[HSE] PtPdTe2Se2 in P21/c, P substituting for Se, 1 in 8: calculated highest occupied to lowest unoccupied eigenvalue gap = 0.000 eV
[GGA-PBEsol] DyAl3 in Pm-3m, (111)-oriented surface, 7.3-Å-thick slab: magnetic moment = 1.3 μB/atom
[r²SCAN] ordered Hf0.5Zr0.5Cu3 in Pmm2, Fe atom occupying a Cu lattice site (site 3 of 4), 1-in-24 replacement: N(E) within ~0.4 eV of EF = 0.489 states/eV per atom
[r²SCAN] SrAuAs in I4_1md, (110)-oriented surface, 6.2-Å-thick slab: IP = 3.7 eV